DFT results

With r2SCAN+rVV10, we obtain for tetragonal C<sub>8</sub>H<sub>24</sub>N<sub>2</sub>O<sub>4</sub>S (P4<sub>2</sub>/nmc, No. 137) a G-modulus of 7.7 GPa, an E of 20.5 GPa, a Poisson's ratio of 0.33, a crystal density of 1.37 g/cm3, a bulk modulus of elasticity of 19.6 GPa and a Ranganathan–Ostoja-Starzewski anisotropy index of 0.05.

Calculations on monoclinic thallium barium rhenium nitride (TlBa<sub>2</sub>ReN<sub>4</sub>) (P2<sub>1</sub>/m, No. 11) with DFT (r2SCAN) yield an electron DOS effective mass of 0.89 m₀, an effective density of states in the conduction band at 300 K of 2.1e+19 cm⁻³, a gap to the next-higher conduction band of 0.59 eV, a hole effective mass of 2.0 m₀, a m<sub>h</sub>* (DOS) of 6.8 m₀ and an effective DOS N<sub>v</sub> (T = 300 K) of 4.4e+20 cm⁻³.

With r2SCAN+rVV10 shifted to the HSE06 gap, we obtain for orthorhombic potassium selenide (K<sub>2</sub>Se) (Pnma, No. 62) a refractive index along the a axis at 589 nm of 1.99, a refractive index along the b axis at 589 nm of 1.98 and a refractive index along the c axis at 589 nm of 2.00.

Calculations on tetragonal intermetallic ScCrAl<sub>5</sub> (P4/mmm, No. 123) with DFT (r2SCAN) yield a plasma frequency of 3.42 eV, an rms Fermi velocity ⟨v_F²⟩^(1/2) of 4.54 ×10⁵ m/s, a ρ·λ of 21.2 ×10⁻¹⁶ Ω m², a lowest plasma frequency ω<sub>p</sub> of 1.92 eV, a highest plasma frequency ω<sub>p</sub> in any direction of 3.96 eV and a ρ × λ (best axis) of 16.3 ×10⁻¹⁶ Ω m².

Calculations on triclinic Ag<sub>6</sub>SeSF<sub>2</sub> (P1, No. 1) with DFT (r2SCAN) yield an elastic stiffness constant C<sub>45</sub> of 1.3 GPa, an elastic stiffness constant C<sub>46</sub> of -0.6 GPa and an elastic stiffness constant C<sub>56</sub> of -2.6 GPa.

With DFT (r2SCAN), we obtain for tetragonal intermetallic VFe<sub>4</sub>Co (P4/mmm, No. 123) an electronic DOS at the Fermi energy of 0.50 per eV per atom.

Calculations on tetragonal intermetallic Ba<sub>2</sub>YPt<sub>4</sub>Sn<sub>3</sub> (P-4m2, No. 115) with DFT (r2SCAN) yield an average QTAIM atomic volume of Ba of 26.0 Å³, an average QTAIM atomic volume of Y of 16.5 Å³, an average QTAIM atomic volume of Pt of 28.5 Å³ and an average QTAIM atomic volume of Sn of 22.4 Å³.

With DFT (r2SCAN), we obtain for trigonal intermetallic YScCu<sub>2</sub>Sn<sub>2</sub> (P3m1, No. 156) a bulk elastic modulus of 88 GPa.

Calculations on the Mössbauer hyperfine parameters of 99Ru in hexagonal magnesium ruthenium telluride (Mg<sub>6</sub>RuTe<sub>2</sub>) (P-62m, No. 189) with DFT (r2SCAN) yield a Ru isomer shift δ (vs. Ru metal) of -0.44 mm/s, a nuclear quadrupole coupling constant of ruthenium of 1.12 mm/s, an electric field gradient V<sub>zz</sub> at Ru of 14.5 ×10²¹ V/m² and an EFG asymmetry parameter η at the Ru site of 0.00.

With r2SCAN+U, we obtain for tetragonal zinc molybdenum oxide (ZnMo<sub>8</sub>O<sub>10</sub>) (I4<sub>1</sub>, No. 80) an average volume per atom of 12.4 Å³ per atom.

With r2SCAN+U, we obtain for tetragonal potassium sodium molybdenum oxide (K<sub>2</sub>NaMoO<sub>4</sub>) (I-4, No. 82) an average volume per atom of 17.4 Å³ per atom.

Calculations on K3Na2TiF9 (P-3m1) with DFT (r2SCAN) yield a K 3p PDOS per atom integrated over occupied states of 6.0, an occupied K 3p band center relative to the valence band maximum of -10.81 eV, a Ti 3d PDOS per atom integrated over occupied states of 1.8, an occupied Ti 3d band center relative to the valence band maximum of -4.90 eV, a F 2p PDOS per atom integrated over occupied states of 5.7 and an occupied F 2p band center relative to the valence band maximum of -2.72 eV.